DFT results

Task: estimate the r2SCAN result for AlSiSe3 in P-31m.
Answer: computed E_gap 2.23 eV

Task: estimate the r2SCAN result for the barium lanthanum oxide BaLa2O2 in I4/mmm.
Answer: CIELAB chroma 21, CIELAB lightness 60.3, color coordinate a* 2, yellowness (b*) 21, solar absorptance of a flat surface 64 % and light transmittance τ_v of a layer of thickness 200 nm under daylight illumination 0.00 %

Task: estimate the r2SCAN result for the rhodium vanadium sulfide RhV2S4 in C2/m.
Answer: net spin moment 0.00 μB per atom

Task: estimate the r²SCAN+rVV10 result for PdTe4 in Pmna.
Answer: net spin moment 0.00 μB per atom